Crystal & Case & Theory & Remark & Fermi contact hyperfine constant of ⁷⁵As [MHz] & ⁷⁵As anisotropic hyperfine constant b (A∥ = a + 2b) [MHz] \\
\hline
gallium arsenide & Si_As-V_Ga complex, charge -1, spin 1/2, about Cs symmetry, nucleus: As with 4 Ga at 2.45 to 2.47 Å, 3.99 Å from the atom with the most spin, mean of 2 alike & HSE06 & this charge is never the stable one; the isotropic part lacks core polarization; in a test radical the isotropic part was over 25% off the all-electron value & 38.9 & 16.6 \\